{"formula": "intermetallic BaSrAl4", "sg": "F-43m", "case": "Ca dopant on a Sr site (Ca_Sr), 1 out of 4", "xc": "SG4", "substitution energy [eV]": 0.0}
{"formula": "ferroelectric lithium niobate", "sg": "R3c", "case": "Ir dopant on a Nb site (Ir_Nb), 1 out of 8", "xc": "r2SCAN", "remark": "doubtful", "substitution energy [eV]": 8.4}
{"formula": "intermetallic ZrPtIn5", "sg": "P4/mmm", "case": "Fe dopant on a Pt site (Fe_Pt), 1 out of 4", "xc": "r2SCAN", "substitution energy [eV]": 1.8}
{"formula": "MoSi2-type PdTi2", "sg": "I4/mmm", "case": "vanadium dopant on a Pd site, 1 out of 9", "xc": "PET-OMat-S (machine-learned potential)", "substitution energy [eV]": 1.6}
{"formula": "Pt2Se3Te", "sg": "P2/m", "case": "Bi dopant on a Te site (Bi_Te), 1 out of 4", "xc": "optB86b-vdW", "remark": "doubtful: it includes the strain energy of another functional's geometry", "substitution energy [eV]": 0.2}
{"formula": "V2MoAl", "sg": "P42/mmc", "case": "Re substituting for Mo, 1 in 8", "xc": "BEEF-vdW", "remark": "doubtful: it includes the strain energy of another functional's geometry", "substitution energy [eV]": -0.5}
{"formula": "AsCa3P2", "sg": "P-62m", "case": "Si dopant on an As site (Si_As), 1 out of 6", "xc": "PBEsol", "substitution energy [eV]": 1.7}
{"formula": "YCo2Ge2 (yttrium cobalt germanide)", "sg": "Cmme", "case": "Pd dopant on a Co site (Pd_Co) (5-fold site), 1 out of 12", "xc": "PBEsol", "substitution energy [eV]": -0.5}
{"formula": "L12 MnNi3", "case": "Nb dopant on a Ni site (Nb_Ni), 1 out of 24", "xc": "PBEsol", "substitution energy [eV]": 0.1}
{"formula": "La2Cu2Ga", "sg": "C2/m", "case": "Au substituting for Cu, 1 in 14", "xc": "mBEEF", "remark": "doubtful: it includes the strain energy of another functional's geometry", "substitution energy [eV]": -1.2}
{"formula": "ZnAl5S8 (zinc aluminum sulfide)", "sg": "F-43m", "case": "Cl dopant on a S site (Cl_S) (next to 3 Al and 1 Zn), 1 out of 32", "xc": "r2SCAN+SOC", "substitution energy [eV]": 0.8}
{"formula": "AlAs3In5N3", "sg": "Cm", "case": "Si dopant on an As site (Si_As) (site 2 of 3), 1 out of 9", "xc": "PET-OMAD-S (machine-learned potential)", "substitution energy [eV]": 1.3}
{"formula": "TlScK₂Cl₆", "sg": "R3, #146", "case": "rubidium at the potassium position (site 1 of 2), 1 in 8", "xc": "PBEsol", "substitution energy [eV]": 0.0}
{"formula": "La2Au3AgAl4", "sg": "C222", "case": "Sn substituting for Al (site 2 of 3), 1 in 12", "xc": "HSE06", "substitution energy [eV]": 0.3}
{"formula": "intermetallic Mn3Co", "sg": "Fm-3m", "case": "Cu dopant on a Mn site (Cu_Mn) (next to 8 Mn), 1 out of 24", "xc": "r2SCAN", "remark": "doubtful: it includes the strain energy of another functional's geometry", "substitution energy [eV]": 8.8}
{"formula": "zirconium trisulfide (ZrS3)", "sg": "P2_1/m", "case": "Te dopant on a Zr site (Te_Zr), 1 out of 8", "xc": "rVV10", "substitution energy [eV]": 5.9}